- Mg2Ru2P (space group C2/m), neutral oxygen in an interstitial position (O_i), periodic cell with 30 atoms: r2SCAN+D3(BJ)-ATM electronic density of states near the Fermi level (within about 0.4 eV) 0.376 states/eV per atom
- Hf3Zr4TaN8 (space group P3m1), oxygen-on-nitrogen substitution (O_N) (site 3 of 8), x_O = 12.5%: HSE06 electronic density of states near the Fermi level (within about 0.4 eV) 0.238 states/eV per atom
- Au7In6Sn2 (space group R3): vdW-DF3-opt2 electronic density of states near the Fermi level (within about 0.4 eV) 0.397 states/eV per atom
- MoPt3Cu2 (space group P4/mmm): LDA electronic density of states near the Fermi level (within about 0.4 eV) 0.677 states/eV per atom